Calculated properties

BEEF-vdW run on LaCu2O4 in I4_1/a, neutral Cu vacancy, relative to the pure elements, supercell of 28 atoms (remark: doubtful: it includes the strain energy of another functional's geometry) finished: formation energy = 2.8 eV
LDA run on Cd2STe in R3m, neutral S vacancy (site 3 of 4), relative to the pure elements, supercell of 48 atoms (remark: doubtful: it includes the strain energy of another functional's geometry) finished: formation energy = 3.0 eV
LDA run on HfZr3Al2C2 in P3m1, neutral Al vacancy (next to 6 Al and 6 Zr), relative to the pure elements, supercell of 32 atoms (remark: doubtful: it includes the strain energy of another functional's geometry) finished: formation energy = 2.7 eV
HSE06 run on PdNiGe in P4/nmm, neutral N interstitial, relative to the pure elements, supercell of 24 atoms (remark: doubtful: it includes the strain energy of another functional's geometry) finished: formation energy = 4.6 eV
r2SCAN+SOC run on Sc2CoNiGa10 in P4/mmm, neutral Ga vacancy (next to 7 Ga, 2 Ni and 2 Sc), relative to the pure elements, supercell of 28 atoms finished: formation energy = 0.9 eV
r2SCAN run on Ag2Cu3NiSn2 in Pm, neutral Ag-on-Cu antisite (site 3 of 3), relative to the pure elements, supercell of 32 atoms finished: formation energy = 0.1 eV
MACE-MPA-0 (machine-learned potential) run on Cd2ZnTe3 in Pm, neutral Zn vacancy (site 1 of 2), relative to the pure elements, supercell of 24 atoms finished: formation energy = 1.5 eV
BEEF-vdW run on BaSrBiAt in R3m, neutral Ba-on-Sr antisite, 28-atom cell, from the pure elements (remark: doubtful: it includes the strain energy of another functional's geometry) finished: formation energy = -0.1 eV
PBEsol run on Ca2Cu3Ge in P6_3/mmc, neutral Ca vacancy, relative to the pure elements, supercell of 36 atoms finished: formation energy = 1.3 eV
rVV10 run on TaPt2S2Se4 in P3m1, neutral Ta-on-Pt antisite (next to 3 S and 3 Se), relative to the pure elements, supercell of 36 atoms finished: formation energy = -0.9 eV
vdW-DF2 run on Y3Pt4Ge4 in C2/m, neutral Ge vacancy (3-fold site), relative to the pure elements, supercell of 33 atoms (remark: doubtful: it includes the strain energy of another functional's geometry) finished: formation energy = 0.9 eV
PBEsol run on RuCoPbO6 in P312, neutral He interstitial, 27-atom cell, from the pure elements finished: formation energy = 0.8 eV
BEEF-vdW run on Cd5ZnS2Te4 in P1, neutral O interstitial, relative to the pure elements, supercell of 24 atoms (remark: doubtful: it includes the strain energy of another functional's geometry) finished: formation energy = -0.5 eV
vdW-DF2 run on In4GaAs4Sb in Cm, neutral As vacancy (site 1 of 4), relative to the pure elements, supercell of 30 atoms (remark: doubtful: it includes the strain energy of another functional's geometry) finished: formation energy = 1.1 eV
PBEsol run on MoNi9Ga2 in P4/mmm, neutral Ga-on-Mo antisite, relative to the pure elements, supercell of 48 atoms finished: formation energy = -1.0 eV
SevenNet-l3i5 (machine-learned potential) run on TaWMoP3 in Pmm2, neutral Ta vacancy (site 1 of 2), relative to the pure elements, supercell of 48 atoms finished: formation energy = 2.5 eV
PBEsol run on Y6ScAlN8 in P2/m, neutral Sc-on-Y antisite (site 1 of 4), relative to the pure elements, supercell of 32 atoms finished: formation energy = -0.3 eV
r2SCAN+rVV10 run on SnMoTe4 in P-6m2, neutral Sn vacancy, relative to the pure elements, supercell of 24 atoms (remark: doubtful) finished: formation energy = 0.2 eV
HSE06+D3(BJ) run on NbW2MoS8 in Pmm2, neutral S-on-W antisite (site 1 of 2), relative to the pure elements, supercell of 24 atoms (remark: doubtful: it includes the strain energy of another functional's geometry) finished: formation energy = 5.9 eV
vdW-DF-cx run on La2RhAgBi4 in P-4m2, neutral Bi vacancy (site 1 of 3), 32-atom cell, from the pure elements (remark: doubtful: it includes the strain energy of another functional's geometry) finished: formation energy = 1.5 eV
vdW-DF-cx run on Ti4RhBi2 in C2/c, neutral Bi-on-Rh antisite, relative to the pure elements, supercell of 28 atoms (remark: doubtful: it includes the strain energy of another functional's geometry) finished: formation energy = 2.9 eV
PBEsol run on MgZn2WO6 in R3, neutral H interstitial, relative to the pure elements, supercell of 40 atoms finished: formation energy = 0.6 eV
r2SCAN run on Ba2ThCu2S5 in C2/m, neutral S-on-Cu antisite, relative to the pure elements, supercell of 30 atoms finished: formation energy = 1.6 eV
r2SCAN+D3(BJ) run on WTiMo2S8 in Pmm2, neutral S vacancy (next to 2 Mo and 1 W), relative to the pure elements, supercell of 24 atoms finished: formation energy = 3.6 eV